Within HSE06 on r²SCAN+rVV10 geometries, TiO<sub>2</sub>:N (anatase, 2 N in place of O plus 1 vacant O site per 8 f.u.) (lowest arrangement found, stress-free) (remark: the same calculation in r2SCAN+rVV10 missed its lab check; these methods wrongly put other TiO2 phases below rutile) is found to have a total energy referenced to the rutile polymorph of -168.7 meV per formula unit.
brookite-phase TiO<sub>2</sub> with 1 calcium substituted for titanium and 1 oxygen vacancy for every 8 formula units (lowest arrangement found, stress-free) was studied in r²SCAN+rVV10 (remark: this method missed its lab check; the brookite cell is partly reconstructed; these methods wrongly put other TiO2 phases below rutile; the brookite cell's phonons weren't tested), where its total energy referenced to the rutile polymorph equals -28.0 meV per formula unit.
TiO<sub>2</sub> (anatase, 8 f.u.) with N on 1 of the O sites and 1 H in interstitial positions (lowest arrangement found, stress-free) was studied in DFT-LDA (remark: the same calculation in r2SCAN+rVV10 missed its lab check; these methods wrongly put other TiO2 phases below rutile), where its total energy referenced to the rutile polymorph equals -43.1 meV per formula unit.
Within DFT-LDA, α-PbO<sub>2</sub>-type TiO<sub>2</sub> with 1 Sn substituted for Ti per 16 formula units (stress-free) (remark: the same calculation in r2SCAN+rVV10 missed its lab check; these methods wrongly put other TiO2 phases below rutile; the α-PbO2-type cell's phonons weren't tested) is found to have a total energy referenced to the rutile polymorph of -32.2 meV per formula unit.
Within HSE06 on r²SCAN+rVV10 geometries, anatase TiO2 with 1 In for Ti and 1 Cl for O in 8 formula units (lowest arrangement found, stress-free) (remark: the same calculation in r2SCAN+rVV10 missed its lab check; functionals give different forms of the anatase cell; these methods wrongly put other TiO2 phases below rutile) is found to have a total energy referenced to the rutile polymorph of 11.5 meV per formula unit.
Within HSE06 on r²SCAN+rVV10 geometries, B-substituted anatase TiO<sub>2</sub> with 2 B on the Ti sublattice and 1 vacancy on the O sublattice per 12 f.u. (lowest arrangement found, stress-free) (remark: the same calculation in r2SCAN+rVV10 missed its lab check; the rutile cell is partly reconstructed; the rutile cell can't hold a distortion that may lower it; these methods wrongly put other TiO2 phases below rutile) is found to have a total energy referenced to the rutile polymorph of -69.7 meV per formula unit.
Within HSE06 on r²SCAN+rVV10 geometries, an anatase cell of 8 TiO<sub>2</sub> units in which scandium replaces 2 of the titanium atoms and chlorine replaces 2 of the oxygen atoms (lowest arrangement found, stress-free) (remark: the same calculation in r2SCAN+rVV10 missed its lab check; these methods wrongly put other TiO2 phases below rutile) is found to have a total energy referenced to the rutile polymorph of -70.8 meV per formula unit.
an anatase cell of 8 TiO<sub>2</sub> units in which barium replaces 1 of the titanium atoms and fluorine replaces 2 of the oxygen atoms (lowest arrangement found, stress-free) was studied in GGA-PBEsol (remark: the same calculation in r2SCAN+rVV10 missed its lab check; the rutile cell is partly reconstructed; these methods wrongly put other TiO2 phases below rutile), where its total energy referenced to the rutile polymorph equals -144.4 meV per formula unit.
Within HSE06 on r²SCAN+rVV10 geometries, TiO<sub>2</sub> (anatase, 8 f.u.) with Gd on 1 of the Ti sites and 1 H in interstitial positions (lowest arrangement found, stress-free) (remark: the same calculation in r2SCAN+rVV10 missed its lab check; these methods wrongly put other TiO2 phases below rutile) is found to have a total energy referenced to the rutile polymorph of -82.3 meV per formula unit.
TiO<sub>2</sub> (anatase, 16 f.u.) with La on 1 of the Ti sites and 1 H in interstitial positions (lowest arrangement found, stress-free) was studied in GGA-PBEsol (remark: the same calculation in r2SCAN+rVV10 missed its lab check; the rutile cell is partly reconstructed; the rutile cell can't hold a distortion that may lower it; these methods wrongly put other TiO2 phases below rutile), where its total energy referenced to the rutile polymorph equals -58.8 meV per formula unit.
Within HSE06 on r²SCAN+rVV10 geometries, a brookite cell of 8 TiO<sub>2</sub> units with zirconium on 1 of its titanium sites (stress-free) (remark: the same calculation in r2SCAN+rVV10 missed its lab check; these methods wrongly put other TiO2 phases below rutile; the brookite cell's phonons weren't tested) is found to have a total energy referenced to the rutile polymorph of -49.4 meV per formula unit.
anatase TiO2 with 2 Al for Ti and 1 O vacancy in 16 formula units (one quasi-random cell, stress-free) was studied in DFT-LDA (remark: the same calculation in r2SCAN+rVV10 missed its lab check; these methods wrongly put other TiO2 phases below rutile), where its total energy referenced to the rutile polymorph equals 14.6 meV per formula unit.